Simulation summary

Formula & Functional & Remark & Result \\
\hline
K$_2$O(111) (Fm$\bar{3}$m) on ThO$_2$(111) (Fm$\bar{3}$m) & r²SCAN+rVV10 & - & ideal work of separation 0.258 J/m^2; closest atomic contact across the interface 2.95 Å; potential step due to the interface dipole -0.383 eV \\
Fe$_4$N(111) (Pm$\bar{3}$m) on Nb$_5$N$_6$(0001) (P6$_3$/mcm) & r²SCAN+rVV10 & - & ideal work of separation 3.08 J/m^2; closest atomic contact across the interface 2.04 Å; work function difference (Fe$_4$N minus Nb$_5$N$_6$) 2.36 eV \\
Fm-3m Co2MnGe(111) on Fm-3m Na2Se(111) & r²SCAN+rVV10 & this method failed a lab check: work of separation & ideal work of separation 0.903 J/m^2 \\
I4/mcm Zr2Ni(110) on Fm-3m Al(100) & r²SCAN+rVV10 & - & ideal work of separation 3.38 J/m^2; closest atomic contact across the interface 2.79 Å; work function difference (Zr$_2$Ni minus Al) -0.861 eV \\
WTe$_2$(001) (Pmn2$_1$) on Ca$_2$SnO$_4$(010) (Pbam) & r²SCAN+rVV10 & this method failed a lab check: work of separation & ideal work of separation 0.451 J/m^2 \\
PbO(100) (Pbcm) on SrMg$_2$Sb$_2$(0001) (P$\bar{3}$m1) & r²SCAN+rVV10 & - & ideal work of separation 0.335 J/m^2; closest atomic contact across the interface 3.10 Å; potential step due to the interface dipole -0.317 eV \\
GaN(100) (F$\bar{4}$3m) on Si(111) (Fd$\bar{3}$m), coincidence cell 4 & r²SCAN+rVV10 & - & ideal work of separation 4.04 J/m^2; closest atomic contact across the interface 1.70 Å; potential step due to the interface dipole 2.36 eV \\
KAuO$_2$(010) (Pmmm) on InP(110) (F$\bar{4}$3m), coincidence cell 2 & r²SCAN+rVV10 & - & ideal work of separation 0.268 J/m^2; closest atomic contact across the interface 3.11 Å; potential step due to the interface dipole -1.21 eV \\
AgAlSe$_2$(101) (I$\bar{4}$2d) on SnSe(010) (Cmcm) & r²SCAN+rVV10 & - & ideal work of separation 0.418 J/m^2; closest atomic contact across the interface 2.45 Å; potential step due to the interface dipole 1.28 eV \\
Co(0001) on Ga2O3(0001) (corundum structure) & r²SCAN+rVV10 & this method failed a lab check: a work of adhesion's change between two substrates & ideal work of separation 1.39 J/m^2; work of adhesion W$_{ad}$ (at most 2γ_metal) 1.39 J/m^2; equilibrium wetting angle θ$_{eq}$ 117 degrees \\
CrO$_2$(100) (P4$_2$/mnm) on Hf$_2$N$_2$S(01$\bar{1}$1) (P$\bar{3}$m1) & r²SCAN+rVV10 & this method failed a lab check: work of separation & ideal work of separation 1.22 J/m^2 \\
Fm-3m PbTe(111) on R-3c Al2O3(0001) & r²SCAN+rVV10 & - & ideal work of separation 0.984 J/m^2; closest atomic contact across the interface 2.46 Å; potential step due to the interface dipole -0.635 eV \\